At the DFT (r2SCAN) level, LaPdAu4 (space group P-6m2, hexagonal) shows a resistivity ρ at 300 K of 35.0 micro-ohm cm. According to HSE06 + SOC, conduction-band electrons in potassium thiotellurite (K2TeS3) (space group P21/c, monoclinic) has a Seebeck coefficient α for a doping density of 1e+18/cm³ at 300 K of -620 uV/K, a Seebeck coefficient α for a doping density of 1e+19/cm³ at 300 K of -422 uV/K, a Seebeck coefficient α for a doping density of 1e+20/cm³ at 300 K of -224 uV/K and a Seebeck coefficient α for a doping density of 1e+21/cm³ at 300 K of -26 uV/K. At the HSE06 + SOC level, p-type conduction in Ag4P2S7 (space group C2/c, monoclinic) shows a Seebeck coefficient α for a doping density of 1e+18/cm³ at 600 K of 671 uV/K, a Seebeck coefficient α for a doping density of 1e+19/cm³ at 600 K of 472 uV/K, a Seebeck coefficient α for a doping density of 1e+20/cm³ at 600 K of 276 uV/K and a Seebeck coefficient α for a doping density of 1e+21/cm³ at 600 K of 90 uV/K. At the r2SCAN + SOC level, p-type conduction in CaPtO3 (space group Cmcm, orthorhombic) shows a Seebeck coefficient α for a doping density of 1e+18/cm³ at 300 K of 772 uV/K, a Seebeck coefficient α for a doping density of 1e+19/cm³ at 300 K of 574 uV/K, a Seebeck coefficient α for a doping density of 1e+20/cm³ at 300 K of 376 uV/K and a Seebeck coefficient α for a doping density of 1e+21/cm³ at 300 K of 182 uV/K. According to hybrid DFT (HSE06), Y4MnSe7 (space group Cm, monoclinic) has an ion-clamped dielectric constant of 7.32, a real part of the refractive index of 2.71, a birefringence magnitude of 0.077, a sub-gap reflectivity R of 0.212 and an electronic contribution to the polarizability of 48.1 Å³ per formula unit. According to DFT (r2SCAN), Mg6PdO8 (space group Fm-3m) (at 600 K) has a lattice thermal conductivity (kL) of 8.2 W/m-K, an isotopically pure lattice thermal conductivity of 8.3 W/m-K, a lattice thermal conductivity at a grain size of 100 nm of 6.0 W/m-K, a thermal diffusivity of the lattice of 2.2 mm²/s, a volumetric heat capacity at constant volume of 3.82 MJ/(m³ K) and an anharmonic phonon linewidth as a percentage of phonon frequency (weighted by heat capacity) of 2.3. At the DFT (r2SCAN) level, α-zinc borate phosphate shows a r.m.s. amplitude of vibration of phosphorus parallel to the a axis at 298 K of 0.075 Å, a square root of the b-axis mean-square displacement of P at 298 K of 0.073 Å, a root-mean-square displacement of phosphorus along the c axis at 298 K of 0.077 Å, a r.m.s. amplitude of vibration of oxygen parallel to the a axis at 298 K of 0.091 Å, a square root of the b-axis mean-square displacement of O at 298 K of 0.102 Å and a root-mean-square displacement of oxygen along the c axis at 298 K of 0.096 Å. According to HSE06 + SOC, conduction-band electrons in cesium lead tribromide (CsPbBr3) (space group P4/mbm, tetragonal) has a Seebeck coefficient α for a doping density of 1e+18/cm³ at 900 K of -450 uV/K, a Seebeck coefficient α for a doping density of 1e+19/cm³ at 900 K of -258 uV/K and a Seebeck coefficient α for a doping density of 1e+20/cm³ at 900 K of -110 uV/K.